PBEsol ΔSCF on r2SCAN+rVV10 geometries run on bare (110)-oriented molybdenum surface, surface Mo atom (bonded to 10 Mo, and to O of the adsorbate; 0.1 Å above the adsorbate-free surface's top heavy atom; one of 6 alike) beside reacted H2O2 (split into 2 × OH (on Mo)), surface concentration Γ = 0.89 nm⁻² (remark: other products may be lower) finished: Mo 3d5/2 XPS peak position on a Fermi-referenced binding-energy scale calibrated with one measured line = 227.82 eV, binding energy offset of the molybdenum 3d5/2 photoemission peak from the substrate's own peak = -0.08 eV